{"compound": "Cd5PRu6", "space_group": "Immm, #71", "method": "DFT (PBEsol)", "remark": "without LO-TO splitting", "highest zone-center phonon frequency [cm-1]": 397}
{"compound": "AuO2Sm", "space_group": "R-3m, #166", "method": "MACE-MPA-0 (machine-learned potential)", "remark": "without LO-TO splitting", "highest zone-center phonon frequency [cm-1]": 605}
{"compound": "C13H16Ru", "space_group": "P-1", "method": "r²SCAN+D3(BJ)", "remark": "without LO-TO splitting", "highest zone-center phonon frequency [cm-1]": 3198}
{"compound": "NbPbS3", "space_group": "Pm-3m, #221", "method": "DFT (PBEsol)", "remark": "without LO-TO splitting", "highest zone-center phonon frequency [cm-1]": 393}